[r²SCAN+rVV10] hydroxylated (101) surface of α-cristobalite SiO2, 4.9 OH nm⁻², all single silanols, reaction O-Mo(NtBu)2(NMe2)* + NH3 → O-Mo(NtBu)2(NH2)* + HNMe2 (co-reactant's ligand exchange; following O-H* + Mo(NtBu)2(NMe2)2 → O-Mo(NtBu)2(NMe2)* + HNMe2; the grafted Mo is bonded to one O of the surface), lateral cell area of 1.63 nm²: zero-point energy correction to the activation energy from the adsorbed state = -0.12 eV, ΔZPE of the transition state relative to the separated reactants = -0.01 eV, zero-point energy correction to the adsorption energy before reaction = 0.10 eV, ZPE correction to the reaction energy, separated reactants → separated products = 0.04 eV
[r²SCAN+rVV10] 2×1-reconstructed Si(001), otherwise H-terminated, reaction GeH3* + H* → GeH2* + H2(g) (elimination from an adsorbed fragment; the group's H leaves with the other site's H) at neighbouring atoms of two dimers in one row (Si-GeH3 and Si-H), lateral cell area of 2.36 nm²: zero-point correction to the activation barrier = -0.11 eV, ΔE_ZPE of the reaction, with the products at infinite separation = -0.15 eV